DFT results

When the (100) surface of Mn4Al2B4O12Te (No. 121) is calculated with r2SCAN+U, the surface energy per unit area is 1.36 J/m².